{"formula": "SrRuIrSi2", "sg": "I-4m2", "case": "(100) surface, 8.3 Å film", "xc": "PBEsol", "theoretical band gap [eV]": 0.0}